| Crystal | Symmetry | System | Theory | Remark | Result |
|---|---|---|---|---|---|
| SnRbCsBr6 | F-43m | (110) surface plane, 11.8 Å film | DFT (PBE) | - | mean NN distance 2.894 Å; z_max − z_min of the slab's atomic positions 11.48 Å; shortest interatomic distance 2.625 Å |
| SrAl4 | I4/mmm | (100) surface, 4.4 Å film | DFT (PBEsol) | - | mean NN distance 2.815 Å; z_max − z_min of the slab's atomic positions 2.446 Å; shortest interatomic distance 2.644 Å |
| wurtzite CdTe | - | (11-20) surface plane, 9.2 Å film | DFT (PBEsol) | - | mean NN distance 2.767 Å; z_max − z_min of the slab's atomic positions 7.324 Å; shortest interatomic distance 2.750 Å |
| FeB-type HfSi | Pnma | (100) surface plane, 10.2 Å film | DFT-LDA | - | mean NN distance 2.523 Å; z_max − z_min of the slab's atomic positions 8.567 Å; shortest interatomic distance 2.404 Å |
| rock-salt NiO | - | (001) surface plane, 6.1 Å film | DFT (PBEsol) | not the ground state | mean NN distance 2.008 Å; z_max − z_min of the slab's atomic positions 4.208 Å; shortest interatomic distance 1.954 Å |
| alpha-cristobalite SiO2 | P43212 | (001) surface, 7.0 Å film | DFT (PBEsol) | - | mean NN distance 1.580 Å; z_max − z_min of the slab's atomic positions 6.063 Å; shortest interatomic distance 1.518 Å |
| CsCl-type CuY | - | (110) surface plane, 7.4 Å film | DFT (PBE) | - | mean NN distance 2.927 Å; z_max − z_min of the slab's atomic positions 4.917 Å; shortest interatomic distance 2.843 Å |
| PtSnS2Se2 | P2/m | 2D form, 1 layer | PBE+D3(BJ) | - | mean NN distance 2.471 Å; out-of-plane distance between the outermost atoms 2.902 Å; unit-cell edge length a 3.689 Å; b lattice parameter 6.375 Å |
| MoGe2 | Pnma | (001) surface, 8.5 Å film | DFT (PBEsol) | - | mean NN distance 2.568 Å; z_max − z_min of the slab's atomic positions 6.927 Å; shortest interatomic distance 2.513 Å |
| SnCu2Au | Ama2 | (100) surface plane, 6.7 Å film | DFT (PBE) | - | mean NN distance 2.668 Å; z_max − z_min of the slab's atomic positions 5.021 Å; shortest interatomic distance 2.561 Å |
| ordered Cd0.4Zn0.6S | R3m | (11-20) surface plane, 7.8 Å film | DFT (PBEsol) | - | mean NN distance 2.315 Å; z_max − z_min of the slab's atomic positions 6.520 Å; shortest interatomic distance 2.246 Å |
| Zr2HfN3 | Immm | (010) surface plane, 6.8 Å film | DFT (r2SCAN) | - | mean NN distance 2.212 Å; z_max − z_min of the slab's atomic positions 4.767 Å; shortest interatomic distance 2.131 Å |
| PdLaKO3 | C2/m | (100) surface plane, 6.5 Å film | DFT (PBE) | - | mean NN distance 2.270 Å; z_max − z_min of the slab's atomic positions 4.145 Å; shortest interatomic distance 2.020 Å |
| zinc-blende ZnS | F-43m | (110) surface plane, 9.5 Å film | DFT (r2SCAN) | - | mean NN distance 2.288 Å; z_max − z_min of the slab's atomic positions 7.889 Å; shortest interatomic distance 2.251 Å |
| Sn2CuAu | Imm2 | (010) surface plane, 16.0 Å film | DFT (PBE) | - | mean NN distance 2.672 Å; z_max − z_min of the slab's atomic positions 15.74 Å; shortest interatomic distance 2.495 Å |
| Ga2InAs3 | P3m1 | (11-20) surface plane, 8.3 Å film | DFT (PBE) | - | mean NN distance 2.511 Å; z_max − z_min of the slab's atomic positions 7.161 Å; shortest interatomic distance 2.471 Å |
| FeB-type MnB | Pnma | (001) surface plane, 8.1 Å film | DFT (PBEsol) | - | mean NN distance 1.926 Å; z_max − z_min of the slab's atomic positions 6.939 Å; shortest interatomic distance 1.702 Å |
| ordered Ga0.5Al0.5As | Cm | (010) surface plane, 4.0 Å film | DFT (r2SCAN) | - | mean NN distance 2.390 Å; z_max − z_min of the slab's atomic positions 2.436 Å; shortest interatomic distance 2.385 Å |
| NiGe | - | (100) thin film, about 8 Å thick, with Al for the outermost Ge | DFT-LDA | - | mean NN distance 2.311 Å; out-of-plane distance between the outermost atoms 6.774 Å; dNN between a substituted site and the rest of the film 2.328 Å |
| vacancy-ordered double perovskite SnCs2Br6 | - | (111) surface plane, 12.5 Å film | DFT (r2SCAN) | - | mean NN distance 2.893 Å; z_max − z_min of the slab's atomic positions 9.385 Å; shortest interatomic distance 2.621 Å |
| layered NbLiO2 | - | (11-20) surface plane, 7.2 Å film | DFT (r2SCAN) | - | mean NN distance 1.983 Å; z_max − z_min of the slab's atomic positions 5.719 Å; shortest interatomic distance 1.939 Å |
| SnPb3SeTe3 | P4/mmm | (110) surface plane, 16.1 Å film | DFT (PBE) | - | mean NN distance 3.088 Å; z_max − z_min of the slab's atomic positions 13.12 Å; shortest interatomic distance 2.916 Å |
| ZnCdBeSe3 | P3m1 | (11-20) surface plane, 7.9 Å film | DFT (r2SCAN) | - | mean NN distance 2.339 Å; z_max − z_min of the slab's atomic positions 7.003 Å; shortest interatomic distance 2.157 Å |
| chalcopyrite MgSiN2 | I-42d | (110) surface, 6.5 Å film | DFT (PBEsol) | - | mean NN distance 1.779 Å; z_max − z_min of the slab's atomic positions 5.292 Å; shortest interatomic distance 1.644 Å |